First-principles data

Si dangling bond back-bonded to two Si and one O near the HfO2/Si(001) interface, 0.6 Å into the Si from interface 2, the lower (001) face of Si against HfO2, total charge 0, reaction: Si• + H2O → Si-OH + H
functional: RPBE
remark: one path at one site in one model; the released atom ends up bonded, not free; more than one step, with one saddle converged; not checked against measurements
transition-state energy relative to the isolated neutral dangling bond and gas-phase H2O: 1.01 eV